interstitial C at the Σ3 (112)[1-10] symmetric tilt grain boundary in L12 Al3Sc, 0.61 at/nm² of solute; r2SCAN meta-GGA (remark: not checked against measurements); minimum E_seg with respect to an equivalent bulk Al3Sc site (negative if bound) -0.79 eV
gas-phase dissociative electron attachment e⁻ + ZnH(NEt2) → ZnH⁻ + NEt2; PBE0-D3(BJ)//ωB97X-D3(BJ) (remark: not checked against measurements); thermochemical reaction threshold ΔE(0 K) 2.13 eV
hydroxylated (0001) face of hexagonal-phase La2O3 in a rearranged configuration with OH, after adsorbing 5.0 molecules of HCl per square nanometer, periodic surface cell, 1.20 nm² in area; r2SCAN+rVV10 (remark: a rebuilt layer, which a real surface needn't reach); mean Bader charge before modification of surface La bonded to 2 Cl of the added atoms 2.16 e; average Bader charge on surface La atoms with 2 added Cl, after surface modification 2.18 e; initial mean bond distance to back-bonded O neighbours, intact bonds, for surface La that takes up 2 added Cl 2.564 angstrom; avg. La-O back bond length, modified surface, intact bonds, surface La with 2 added Cl 2.487 angstrom
m-hafnium dioxide, oxygen divacancy (V(O)–V(O)), most stable geometry for each charge state; DD-r2SCAN (remark: not checked against measurements); relaxation volume ΔV_rel of the 0 charge state -2.3 Å³; slope of the defect formation energy versus biaxial strain in the (001) plane (tensile positive) for charge state 0 -3 meV/%; ∂E_form/∂ε for [100] uniaxial loading with free lateral relaxation, tensile strain positive, charge 0 3 meV/%
2H-tungsten(IV) selenide (P63/mmc), B replacing Se, chemical potentials referenced to the elemental phases; rev-vdW-DF2 with HSE06 band edges (remark: not checked against measurements); formation energy (EF = Eg/2) 3.03 eV; equilibrium charge state for a mid-gap Fermi level -1 e
amorphous Ga-Zn oxide (Ga:Zn = 1:1), Zn atom (bonded to 4 O; 3.08 Å from the defect) at an O vacancy (charge +2; the missing O was bonded to 2 Ga and 1 Zn; nearest metals Ga at 1.9 Å, Ga at 2.0 Å, Zn at 2.2 Å, Zn at 3.1 Å and Ga at 3.2 Å); LAK on r2SCAN geometries (remark: such values missed their lab check; a learned potential made the glass; the sign means little, as η is near 1); ⁶⁷Zn quadrupolar coupling constant C_Q -24.4 MHz
appearance of Cl⁺ from gaseous PtOCl under electron impact (co-products: PtO + 2 e⁻); PBE0-D3(BJ)//ωB97X-D3(BJ) (remark: not checked against measurements; a ground state's spin is unsure); thermochemical reaction threshold ΔE(0 K) 16.35 eV
gaseous InMe(NEtMe), name: (ethylmethylamido)(methyl)indium; ωB97M-V//ωB97X-D3(BJ) (remark: not checked against measurements); ionization energy without geometry relaxation 7.10 eV; adiabatic IP 5.88 eV; E(neutral) − E(anion) with both at the neutral equilibrium geometry 1.09 eV; EA (adiabatic) 1.60 eV; anion vertical detachment energy 1.89 eV
N-decorated O vacancy near the interface of amorphous SiO2 on amorphous InGaZnO4, 1.3 Å into the a-InGaZnO4 from interface 1; TASK (remark: one site in one model; the glass itself may hold the carrier; the passivant doesn't stay bonded at the defect; includes a wider rearrangement of the stack; an unsure charge correction; the same calculation in HSE06 missed its lab check); (+4/+3) charge transition level above the VBM of amorphous InGaZnO4 0.40 eV
NH2 adsorbed on Al-terminated θ-CuAl2(001), slab area 1.46 × 10⁻¹⁴ cm² per cell; rev-vdW-DF2 (remark: not checked against measurements); average formation energy per adsorbate at a coverage of 0.7 nm⁻², relative to gas-phase NH3 and H2 -1.25 eV; average formation energy per adsorbate at a coverage of 2.7 nm⁻², relative to gas-phase NH3 and H2 -1.15 eV; average formation energy per adsorbate at a coverage of 5.5 nm⁻², relative to gas-phase NH3 and H2 -1.04 eV
ZrO2 in the polar orthorhombic Pca2_1 phase, film orientation (001), +3% biaxial strain, lowest unconstrained path located for switching 32 formula units; r2SCAN+rVV10 (remark: not checked against measurements; the path passes a structure below both polar states; its saddle is one of uniform reversal); ΔEsw (switching barrier) 10.0 meV per formula unit
reaction cyclo[CH(SiI)CHCHCHCH]* → cyclo[CH(Si)CHCHCHCH]* + I* on PtSi(011); non-spin-polarized r2SCAN+rVV10//rev-vdW-DF2 in VASP (remark: the same calculation in rev-vdW-DF2 missed its lab check; these minima needn't be the lowest); forward barrier height from the neighboring reactant-side minimum to the saddle point 0.057 eV; reverse activation energy relative to the adjacent product-side local minimum 0.469 eV